When MgGe2O3 (P4mm, tetragonal) (in the MgSn2O3 lattice) is calculated with rev-vdW-DF2, the mean distance to the nearest neighbour is 2.063 Å and the mean distance from the Ge site to its 4 nearest neighbours is 2.149 Å.